First-principles data

clean (110) surface of InP, surface P atom (bonded to H and 3 In; 0.4 Å below the adsorbate-free surface's top heavy atom) beside the adsorbed product of the step H2S → SH* + H* (H2S dissociates at a bond to H), adsorbed at a surface density of 0.68 × 10¹⁴ per cm² / r²SCAN ΔSCF on r²SCAN+rVV10 geometries (remark: its lab check passed, but had no case like this; the product may have lower forms) / BE(P 2p3/2) relative to E_vac of the surface prior to adsorption (single-line experimental calibration): 134.05 eV / P 2p3/2 chemical shift referenced to the substrate's own P 2p3/2 line: 0.73 eV / ΔBE_initial(P 2p3/2) vs. substrate peak: 0.26 eV / final-state contribution to the P 2p3/2 core-level shift relative to the substrate peak: 0.47 eV
bare, distorted (100) surface of cubic TaN, P atom (bonded to N and 2 Ta of the surface) of reacted PCl3 (split into P (on N and Ta) and 3 × Cl (on Ta)), adsorbed at a surface density of 0.65 × 10¹⁴ per cm² / RPBE ΔSCF on r²SCAN+rVV10 geometries (remark: its lab check passed, but had no case like this; the thin slab distorts; the surface is metastable, as it has a lower form; the slab is probably too thin, so it may be 0.4 eV off; other products may be lower) / E_B(P 2p3/2) (E_F = 0, calibrated to one experimental line): 129.03 eV
(0001) face of ruthenium with 25% of its hcp hollows filled by oxygen in a 2×2 superstructure, P atom (bonded to 3 Cl, and to Ru of the surface) of intact adsorbed PCl3, adsorbed at a surface density of 0.99 × 10¹⁴ per cm² / PBEsol ΔSCF on r²SCAN+rVV10 geometries (remark: its lab check passed, but had no case like this; at best metastable, as a reacted form is lower) / E_B(P 2p3/2) (E_F = 0, calibrated to one experimental line): 132.01 eV